Computed values

We ran MACE-MPA-0 (machine-learned potential) on MgZn (P63/mmc) (+1.2% uniaxial strain along [0001]) and found that its strain energy E_s is 0.333 meV atom⁻¹ and its uniaxial stress (tension positive) is 0.497 GPa.

When InGaAl2O6 (Cm) (under biaxial strain of -2% in the (010) plane) is calculated with PBEsol, the strain energy E_s is 8.822 meV atom⁻¹ and the average in-plane normal stress (+ tensile, − compressive) is -6.535 GPa.

We ran PBE on CdZnS2 (P3m1) (-2% biaxial strain in the (11-20) plane) and found that its strain energy E_s is 5.295 meV atom⁻¹ and its average in-plane normal stress (+ tensile, − compressive) is -1.848 GPa.

We ran GFN1-xTB (tight binding) on 4H-silicon carbide (under biaxial strain of +1.2% in the (0001) plane) and found that its strain energy E_s is 4.884 meV atom⁻¹ and its average in-plane normal stress (+ tensile, − compressive) is 5.659 GPa.

When hafnium indium carbide MAX phase (P63/mmc) (+4.5% equibiaxial strain in (0001), other strain components zero) is calculated with PET-MAD-S 1.6 (machine-learned potential), the strain energy E_s is 57.60 meV atom⁻¹ and the average in-plane normal stress (+ tensile, − compressive) is 11.01 GPa.

When a 2D form of Ge2SSe (under an in-plane biaxial strain of +2%) is calculated with PBE (remark: doubtful: it relaxed to a cell whose proportions differ from the given one's by over 8%), the strain energy E_s is 4.720 meV atom⁻¹ and the mean normal membrane stress (tension positive) is 0.841 N/m.

We ran PET-MAD-S 1.6 (machine-learned potential) on HgZnSeTe (R3m) (-3% equibiaxial strain in (10-10), other strain components zero) and found that its strain energy E_s is 19.00 meV atom⁻¹ and its average in-plane normal stress (+ tensile, − compressive) is -3.728 GPa.

We ran SevenNet-0 (machine-learned potential) on TaNbCo6 (P4/mmm) (under uniaxial strain of +3% in the [001] direction) and found that its strain energy E_s is 3.968 meV atom⁻¹ and its uniaxial stress (tension positive) is 3.633 GPa.